r2SCAN+U run on monoclinic K14Fe4O13 (potassium iron oxide) (No. 14) finished: mean Bader charge (K) = 0.81 e, mean Bader charge (Fe) = 1.68 e, mean Bader charge (O) = -1.39 e
r2SCAN+U run on tetragonal CrSnO4 (chromium tin oxide) (No. 119) finished: mean Bader charge (Cr) = 2.09 e, mean Bader charge (Sn) = 2.63 e, mean Bader charge (O) = -1.18 e
r2SCAN run on orthorhombic intermetallic NiCu5Zn2 (No. 55) finished: mean Bader charge (Ni) = -0.18 e, mean Bader charge (Cu) = -0.07 e, mean Bader charge (Zn) = 0.25 e
r2SCAN run on monoclinic scandium(III) selenide (Sc2Se3) (No. 12) finished: mean Bader charge (Sc) = 1.80 e, mean Bader charge (Se) = -1.20 e
r2SCAN run on ScNi4B (P6/mmm) finished: mean Bader charge (Sc) = 1.66 e, mean Bader charge (Ni) = -0.34 e, mean Bader charge (B) = -0.28 e
r2SCAN run on Hf4BC2 (Cmcm) finished: mean Bader charge (Hf) = 1.63 e, mean Bader charge (B) = -2.10 e, mean Bader charge (C) = -2.22 e
r2SCAN run on orthorhombic intermetallic Yb2Pt (No. 62) finished: mean Bader charge (Yb) = 1.18 e, mean Bader charge (Pt) = -2.37 e
r2SCAN run on monoclinic intermetallic Ir2Zn (No. 12) finished: mean Bader charge (Ir) = -0.29 e, mean Bader charge (Zn) = 0.59 e
r2SCAN run on orthorhombic mercury(II) metavanadate (HgV2O6) (No. 61) finished: mean Bader charge (Hg) = 1.19 e, mean Bader charge (V) = 2.32 e, mean Bader charge (O) = -0.97 e
r2SCAN run on monoclinic Rb2NaCo(CN)6 (No. 14) finished: mean Bader charge (Rb) = 0.90 e, mean Bader charge (Na) = 0.90 e, mean Bader charge (Co) = 1.01 e, mean Bader charge (C) = 0.85 e, mean Bader charge (N) = -1.47 e
r2SCAN run on orthorhombic intermetallic SrLa3Al2 (No. 26) finished: mean Bader charge (Sr) = 1.10 e, mean Bader charge (La) = 0.86 e, mean Bader charge (Al) = -1.85 e
r2SCAN run on Sr2Rh (Pnma) finished: mean Bader charge (Sr) = 1.13 e, mean Bader charge (Rh) = -2.26 e